DFT results

With PW6B95-D3(BJ)//ωB97X-D3(BJ), we obtain for the gas-phase reaction Ti(N(CH3)2)4 + Si(OH)(NH2)3 → Ti(OSi(NH2)3)(N(CH3)2)3 + HN(CH3)2 (second reactant: a molecular model of a silanol on nitride; surface modeled: silicon nitride) (remark: not checked against measurements) a ΔH of reaction at 298 K of -84.4 kJ mol⁻¹.